| Formula | Space group | Case | Functional | Minimum Mo–Mo nearest-neighbor distance [Å] | d<sub>min</sub>(Mo–Sc) [Å] | d<sub>min</sub>(Mo–Al) [Å] | Minimum Sc–Sc nearest-neighbor distance [Å] | d<sub>min</sub>(Sc–Al) [Å] | Minimum Al–Al nearest-neighbor distance [Å] |
|---|---|---|---|---|---|---|---|---|---|
| Al3Sc | Pm-3m | randomly placed Mo atoms on Sc sites, 2.9 per 100 lattice sites, or 12% of the Sc sites | DFT-PBEsol | 4.31 | 3.86 | 2.65 | 3.99 | 2.82 | 2.68 |